Computed values

crystal & case & functional & remark & result \\
\hline
Si(111) with a full layer of H, one on each top Si atom & etch step (*Si)SiH3 + H2O(g) → *SiH + SiH3(OH)(g) (H2O breaking the last Si-Si back bond), A = 1.15 nm² per surface cell & ωB97M-V//r²SCAN+rVV10 with a CCSD(T) cluster correction & not checked against measurements & adsorption energy before reaction (negative if bound) -0.13 eV; reaction energy (from the separated reactants to the separated products) -0.48 eV; reaction energy (from the separated reactants to the adsorbed products, before desorption) -0.70 eV; desorption energy of the gaseous product 0.22 eV \\
α-cristobalite SiO2(101) with a surface F concentration of 4.9 × 10¹⁴ atoms/cm² & etch step (*O)SiF3 + HCl(g) → *OH + SiClF3(g) (HCl breaking the last Si-O back bond; once the site has reacted with 2 HF), 1.63 nm² slab model & HSE06-D3(BJ)//r²SCAN+rVV10 & not checked against measurements & adsorption energy before reaction (negative if bound) -0.27 eV; reaction energy (from the separated reactants to the separated products) 0.46 eV; reaction energy (from the separated reactants to the separated products, at the best site found) 0.35 eV; reaction energy (from the separated reactants to the adsorbed products, before desorption) 0.05 eV; desorption energy of the gaseous product 0.41 eV \\